DFT results

indium gallium zinc oxide (InGaZnO4) (space group P2/m, No. 10), Os_Ga, Ga and Zn ordered in rows, charge +3, spin 1, about Cs symmetry, nucleus: Os with 5 O at 1.76 to 2.06 Å, part of the defect and with the most spin | PBEsol on HSE06 geometries (remark: transition-metal guests' couplings missed their lab check; the orbital term is left out, and may be large; the isotropic part lacks core polarization) | axial ¹⁸⁹Os hyperfine coupling b (A∥ = a + 2b) 34.4 MHz